Simulation summary

## FeSeO (P2_1/c)
HSE06 hybrid DFT results
calculated smallest valence-to-conduction band gap at the same k-point: 2.478 eV

## Mg2Si (Pnma), (001) surface, 16.0 Å film
r2SCAN meta-GGA results
avg. NN distance rNN: 2.682 Å
distance between the top and bottom atomic planes of the slab: 14.15 Å
minimum interatomic distance: 2.636 Å